DFT results

At the DFT-r2SCAN level, BaAg2Ge2(100) (I4/mmm, tetragonal) (9.1 Å thick film) shows a work function of 3.60 eV. At the BEEF-vdW level, a film with its surfaces parallel to the (100) planes of RuIn3 (around 7 angstroms thick, outermost indium swapped out for lead) shows a work function of 4.27 eV. According to DFT-PBEsol, BaSr4Ca(110) (P4/mmm, tetragonal) (10.0 Å thick film) (remark: doubtful: the cells may differ in a second way, such as a distortion that only some of them made, so their differences needn't come from the stated change) has a work function of 2.56 eV. According to r2SCAN+rVV10, a 2D sheet of WSnS4 (Pmmn, orthorhombic) (1L) has a work function of 6.06 eV.